crystal  case  functional  remark  result
Σ77 (645)[11-2] symmetric tilt grain boundary in bcc Mo  -  DFT-PBEsol  not checked against measurements  work of separation, W_sep 4.78 J/m²
(21-32) twin boundary in Mg-type Os  -  DFT-r2SCAN  not checked against measurements  work of separation, W_sep 5.73 J/m²
the (101)[010] symmetric tilt grain boundary in rutile SnO2  -  DFT-HSE06  not checked against measurements  work of separation, W_sep 3.12 J/m²
fcc Cu Σ11(332)[1-10] STGB  -  DFT-r2SCAN  not checked against measurements  work of separation, W_sep 2.65 J/m²
Σ7 (0001) twist grain boundary in hcp Ru  -  DFT-PBEsol  not checked against measurements  work of separation, W_sep 4.85 J/m²
Si-terminated fluorite CoSi2(111) homojunction at an interfacial N coverage of 3.3 atoms nm⁻²  layers listed bottom to top, parallel close-packed rows, the two electrodes aligned  RPBE  the same calculation in r2SCAN missed its lab check; an idealized interface; a lower structure may exist  minimum work of separation 2.36 J/m²
the Σ19 (331)[1-10] symmetric tilt grain boundary in CsCl-type RhAl  -  RPBE  not checked against measurements  work of separation, W_sep 2.30 J/m²
Σ25(430)[001] symmetric tilt GB in fcc Au  -  DFT-PBEsol  not checked against measurements; may depend on the cell's size  work of separation, W_sep 2.12 J/m²
asymmetric Σ3 (22-1)/(001) tilt boundary about [1-10] in rock-salt-structured HfN  -  DFT-PBEsol  not checked against measurements; a lower structure may exist; the cut leaves faces that lie above the crystal's plain ones  work of separation, W_sep 3.33 J/m²
(10-11) symmetric tilt boundary about the [1-210] axis in hexagonal close-packed Re  -  RPBE  not checked against measurements  work of separation, W_sep 5.96 J/m²
twin boundary on (10-12) in WC-type TaN  -  DFT-r2SCAN  not checked against measurements  work of separation, W_sep 5.27 J/m²
Σ9 (111)/(-1-15)[1-10] asymmetric tilt grain boundary in bcc Ta  -  DFT-r2SCAN  not checked against measurements; may depend on the cell's size  work of separation, W_sep 4.42 J/m²